DFT-r2SCAN gives YGeTaO6 in P-31c, No. 163 an E_form of -2.96 eV atom⁻¹.
TM gives ordered Mg0.4Cd0.6Se0.6Te0.4 in R3m, No. 160 (-4.5% (10-10) biaxial strain) a computed energy band gap of 0.42 eV.